{"formula": "an extra Sb atom in organosilicate glass (SiCOH) with one methyl group to three Si", "case": "mean over cells' lowest sites", "xc": "r2SCAN+rVV10 on r2SCAN geometries", "remark": "not checked against measurements; the glass is a bond-switching model", "transition level above valence band (+2/+1) [eV]": 0.59, "transition level above valence band (+1/0) [eV]": 2.45, "transition level above valence band (0/-1) [eV]": 4.84}
{"formula": "α-gallium nitride", "case": "Al–Fe complex (Al_Ga–Fe_Ga), total magnetic moment 5 μB for q = 0 and 4 μB for q = -1", "xc": "DFT-HSE06", "transition level above valence band (0/-1) [eV]": 2.69, "transition level below conduction band (0/-1) [eV]": 0.52}
{"formula": "ferroelectric lithium niobate", "case": "Au-on-Nb substitution", "xc": "G0W0@r2SCAN + r2SCAN relaxation energies", "remark": "spin-orbit coupling matters here, and is left out; less sure for a partly filled d or f shell; a charge may not be stable; the host's gap is unsure; not converged with the cell's size; not checked against measurements", "transition level above valence band (-2/-3) [eV]": 3.47, "transition level above valence band (-3/-4) [eV]": 3.53}
{"formula": "hexagonal lanthanum oxide", "sg": "P-3m1", "case": "Hf–vacancy complex (Hf_La–V_O), ground-state structure at each charge state q", "xc": "DD-r2SCAN", "remark": "its two charges lie on unlike sites or axes; not checked against measurements", "transition level above valence band (+2/+1) [eV]": 4.80, "pressure coefficient of the transition level's height above the valence band (+2/+1) [meV/GPa]": 31, "pressure coefficient of the transition level's depth below the conduction band (+2/+1) [meV/GPa]": -27}